Computed values

r2SCAN meta-GGA gives a hafnium substitutional on palladium (next to 9 Pd and 5 Ti) in Ti3Pd5 (#123) (1 in 20) a density of states within about 0.4 eV of the Fermi level of 0.839 states/eV per atom.
r2SCAN meta-GGA gives a palladium substitutional on nickel (site 3 of 3) in MoNi5 (#65) (1 in 30) a lattice constant a of 3.573 Å, a lattice constant b of 10.61 Å, a lattice constant c of 3.590 Å, a mean distance from the doped site to its 12 nearest neighbours of 2.569 Å and a change in volume per atom of 1.206 %.
GGA-PBEsol predicts that a (11-20) slab of CeAl2Ge2 (#164) (8.5 Å film) has a mean distance to the nearest neighbour of 2.623 Å, a distance between the film's outermost nuclei of 6.729 Å and a shortest distance between two atoms of 2.527 Å.
MACE-MPA-0 (machine-learned potential) gives a hafnium substitutional on yttrium in YInSe2 (#166) (1 in 7) a substitution energy of 1.72 eV.
HSE06 hybrid DFT gives the (100) surface of ZrPt7Ge2 (I4/mmm) (4.0 Å film) (remark: doubtful: it includes the strain energy of another functional's geometry) a surface energy of 1.87 J/m².
HSE06 hybrid DFT predicts that an antimony substitutional on manganese in Na2MnGeO4 (#7) (1 in 4) has a calculated widest gap near the Fermi level of 2.375 eV, a calculated gap between filled and empty levels of 1.039 eV, a net spin moment of the cell of 16 μB and a largest spin moment on one atom of 4.264 μB.
GGA-PBEsol gives the (010) surface of W2GeSi3 (Immm) (11.9 Å film) a density of states within about 0.2 eV of the Fermi level of 0.536 states/eV per atom.
WC gives a neutral copper-on-indium antisite in Y3Cu2In3 (#157) (24-atom cell, from the pure elements) (remark: doubtful: it includes the strain energy of another functional's geometry) a defect formation energy of 1.15 eV.